Simulation summary

Sc$_{5}$RuPd$_{4}$ intermetallic in P4/mmm
functional: r²SCAN
formation energy per atom: -0.88 eV/atom

TiCd intermetallic in P4/nmm
functional: r²SCAN
log-log slope of magnetic moment versus volume: 4.14
bulk modulus under hydrostatic loading: 87.3 GPa

Pd$_{12}$InBi$_{3}$ intermetallic in P4/mmm
functional: r²SCAN
theoretical bandgap: 0.00 eV

Zr$_{2}$MnRh intermetallic in P4/mmm
functional: r²SCAN
minimum Zr–Mn interatomic distance: 2.85 Å
minimum Zr–Rh interatomic distance: 2.85 Å